CoGaB2O6 [R-3], spins ferromagnetic / HSE06 / calculated band-gap energy 2.42 eV